Simulation summary

Crystal; Symmetry; Case; Method; Average DOS within approximately ±0.4 eV of the Fermi level [states/eV per atom]
Al5 Ga1; P3̄m1; Pb on the Ga site, 1 in 4; LDA; 0.422